The etch step *AlF2 + *N + HF(g) + H2O(g) → *AlF2-F + *N-H + H2O(g) (HF splitting its H-F bond over AlF2 and N, with H2O as the proton's relay) on AlN(0001) with 3/4 ML F, relative to top-layer Al (1.00 nm² surface cell) was studied in rev-vdW-DF2//r²SCAN+rVV10 (remark: not checked against measurements; other bonds change too; the polar slab has an unscreened field; the product isn't quite the equation's), where its ΔE_rxn with reactants and products at infinite separation equals 0.00 eV, its energy of the adsorbed products relative to the separated reactants equals -2.37 eV and its desorption energy of the gas-phase product equals 2.37 eV.
Within RPBE//rev-vdW-DF2, AlH(CH3)2* → Al(CH3)2* + H* on Al/Sc-terminated Al3Sc(111) with 2.5 acac per nm² (2.03 nm² cell, acac: acetylacetonate) (remark: this method puts whole depositions too far uphill) is found to have a reaction energy relative to isolated adsorbed species, without coadsorbate interactions of -0.68 eV.
NO adsorbed on chlorinated rutile TiO2(110) with 2.6 terminal and 2.6 bridging Cl per nm² (associative (non-dissociative) adsorption at 0.87 nm⁻²) was studied in HSE06-D3//r²SCAN+rVV10 (remark: not checked against measurements; depends on the slab's thickness), where its E_ad (negative values indicate attraction to the surface) equals -0.44 eV.
Ca diffusion via vacancies in platinum dialuminide [Fm-3m, No. 225] (at an Al lattice site with a paired Al vacancy, rich limits bounded by the pure elements or by spontaneously forming vacancies, no competing compounds included) was studied in r²SCAN (remark: this method missed its lab check; diffusion in real samples may be far faster), where its activation energy for diffusion including vacancy formation in the platinum-rich limit equals 1.39 eV and its activation energy for diffusion including vacancy formation in the aluminum-rich limit equals 2.84 eV.
Within DD-PBE0 on HSE06 geometries, Ga on Zr's site next to N on O's site in monoclinic ZrO2 [P21/c] (charge +3, spin 1/2, on the O site with 3 Zr at a mean 2.09 Å, about C1 symmetry, nucleus: O with 1 N at 1.29 Å and 2 Zr at 2.18 to 2.43 Å, 1.29 Å from the atom with the most spin) is found to have an a_iso(¹⁷O) of -21.5 MHz, a ¹⁷O dipolar hyperfine coupling T (A∥ = a_iso + 2T) of -43.2 MHz, a ¹⁷O quadrupole coupling constant of -11.5 MHz and a N↑ − N↓ in the atom's Voronoi cell of 0.244 electrons.
gaseous SnClBr (name: bromochlorotin) was studied in binary-encounter-Bethe (BEB) theory on G0W0 levels//ωB97X-D3(BJ) (remark: not checked against measurements), where its k_ion (Maxwellian electrons, k_BT = 2 eV) equals 4.6e-16 m³/s, its k_ion (Maxwellian electrons, k_BT = 3 eV) equals 3.7e-15 m³/s, its k_ion (Maxwellian electrons, k_BT = 5 eV) equals 2.2e-14 m³/s and its k_ion (Maxwellian electrons, k_BT = 10 eV) equals 1e-13 m³/s.
Within DD-r²SCAN, Ge on Y's site next to N on O's site in cubic Y2O3 [Ia-3] (in its lowest form at each charge) (remark: not checked against measurements) is found to have a defect relaxation volume for q = 0 of -9.6 Å3, a min. slope of formation energy vs. (001) biaxial tensile strain across orientational variants of the defect, charge 0 of 57 meV/%, a biaxial strain coefficient of the defect formation energy ((001) plane, tensile positive), highest value over all orientations, charge state 0 of 115 meV/%, a strain derivative of the defect formation energy for uniaxial stress along [110] (tensile strain positive), charge state 0, minimum over defect orientations of -4 meV/% and a strain derivative of the defect formation energy for uniaxial stress along [110] (tensile strain positive), charge state 0, maximum over defect orientations of 50 meV/%.
gaseous SnCl3(hfac) (name: trichloro(hexafluoroacetylacetonato)tin) was studied in binary-encounter-Bethe (BEB) theory on Hartree-Fock orbitals with an ωB97M-V threshold (remark: this method missed its lab check), where its maximum total electron-impact ionization cross section equals 25.3 Å².
Within GGA-PBEsol, rutile TiO2 with 1 Ga for Ti and 1 Sb for Ti in 16 formula units (lowest arrangement found, stress-free, space group Fmm2, the ideal rutile cell's axes a ≤ b, single domain at 0 K and fixed strain) (remark: the same calculation in r2SCAN+rVV10 missed its lab check; a very soft mode makes the permittivity uncertain along one axis; functionals disagree over twofold along one direction; the cell is polar, so this may be a frozen ferroelectric's response; its symmetry isn't settled; undoped rutile TiO2 comes out much too soft) is found to have a smallest principal static dielectric constant ε_s,min of 1000, a second-largest eigenvalue of the total (electronic + ionic) dielectric tensor of 1650 and a largest principal static dielectric constant of 2990.
Within harmonic transition-state theory on rev-vdW-DF2, the reaction Ru(cymene)(chd)* → Ru(cymene)* + chd* on Ru(10-15) precovered with 5.9 O per nm² (1.69 nm² cell, chd: 1,3-cyclohexadiene, cymene: p-cymene) (remark: this method missed its lab check on clean surfaces' barriers; the barrier may be far too high, as the path may not begin at the reactant's lowest pose; the layer rearranges into a higher form than its reference, and a lower one may exist; the search may have missed a lower arrangement of the layer; may be too fast, as any rise to the separated fragments isn't counted) is found to have a log10 γ (reaction probability per gas-phase collision with the surface, no blocking by the layer, 300 °C) of 0.0.
Within DD-PBE0 on HSE06 geometries, a Ti-on-Mg substitution in magnesia (charge +1, spin 1/2, about D4h symmetry, nucleus: O with 1 Ti at 2.09 Å and 5 Mg at 2.12 to 2.14 Å, 2.09 Å from the atom with the most spin, mean of 4 alike) is found to have an a_iso(¹⁷O) of 0.64 MHz, a ¹⁷O dipolar hyperfine coupling T (A∥ = a_iso + 2T) of -3.91 MHz, a ¹⁷O quadrupole coupling constant of 0.79 MHz and a N↑ − N↓ in the atom's Voronoi cell of 0.027 electrons.
Within HSE06//r²SCAN+rVV10, diamond(100)-(2×1), with one H on each dimer atom, after replacing 4.0 H per nm² by F (1.01 nm² cell) (remark: r2SCAN+rVV10 missed its lab check on level shifts) is found to have a vacuum-referenced VBM of the slab's upper half of -6.13 eV and a LUMO level of the upper half of the slab relative to vacuum of -0.55 eV.